compound & symmetry & method & formation energy from the elements [eV per atom] \\
\hline
InGaAlP3 & P3m1 & PBEsol & -0.36 \\